A-lanthanum oxide, Cr substituting for La (Cr$_{\mathrm{La}}$) / r2SCAN meta-GGA / local moment on the Cr atom (charge -3, in its PAW sphere): 3.41 μB
CuAu-ordered Ga$_{0.5}$Al$_{0.5}$As (#115), Cr substituting for Al (Cr$_{\mathrm{Al}}$), atomically ordered alloy / r2SCAN meta-GGA / local moment on the Cr atom (charge -1, in its PAW sphere): 3.27 μB / local moment on the Cr atom (charge -2, in its PAW sphere): 3.51 μB
HfZrO4 (P21), Cr on Hf's site, an ordered alloy / r2SCAN meta-GGA / local moment on the Cr atom (charge 0, in its PAW sphere): 1.93 μB / local moment on the Cr atom (charge -1, in its PAW sphere): 2.66 μB / local moment on the Cr atom (charge -2, in its PAW sphere): 3.34 μB
tausonite (strontium titanate), Cr substituting for Sr (Cr$_{\mathrm{Sr}}$) / r2SCAN meta-GGA / local moment on the Cr atom (charge 0, in its PAW sphere): 3.27 μB